Computed values

formula & space group & theory & result & experimental value \\
\hline
CoFeB & P6222 & DFT (r2SCAN) & net magnetic moment μ 1.23 μB/atom & - \\
PdF2 & Pa-3 & DFT (r2SCAN) & modulus of rigidity (G) 35 GPa; E 96 GPa & - \\
TiFe5Al2 & I41/amd & DFT (r2SCAN) & formation energy per atom -0.20 eV/atom & - \\
Mn2AlO6P & C2 & r2SCAN+U & formation energy per atom -2.57 eV/atom & - \\
Al2Mg2EuN4 & Cm & DFT (r2SCAN) & maximum magnetic moment on an individual atom 6.76 Bohr magnetons; magnetisation μ_0M 0.74 T; FM stabilisation energy against the most favourable competing order 3 meV per magnetic atom & - \\
MnPCl8 & I-4 & DFT-PBE & computed E_gap 1.39 eV & - \\
ThLuO2N & P3m1 & hybrid DFT (HSE06) & net magnetic moment μ 0.00 μB/atom & - \\
chalcopyrite GaAgS2 & - & hybrid DFT (HSE06) & computed direct band gap 2.29 eV & band gap 2.73 eV (chalcopyrite, 300 K) \\
ReAgBa2O6 & Fm-3m & DFT (r2SCAN) & net magnetic moment μ 0.00 μB/atom & - \\
Tl8Rb2S5 & I422 & r2SCAN+rVV10 & modulus of rigidity (G) 11.7 GPa; E 29.8 GPa & - \\
Sr2FeO4 & I4/mmm & r2SCAN+rVV10 & formation energy per atom -2.60 eV/atom & - \\
Pb2KRbS3 & P-1 & r2SCAN+rVV10 & modulus of rigidity (G) 12 GPa; E 29 GPa & - \\
SbAsTe2I2 & C2/m & hybrid DFT (HSE06) & computed direct band gap 1.16 eV & - \\
AlMgB4 & P6/mmm & DFT-PBE & net magnetic moment μ 0.00 μB/atom & - \\
Rb2PtCl4 & P4/mmm & hybrid DFT (HSE06) & computed direct band gap 3.50 eV & - \\
PbS2O7 & P-1 & r2SCAN+rVV10 & net magnetic moment μ 0.00 μB/atom & - \\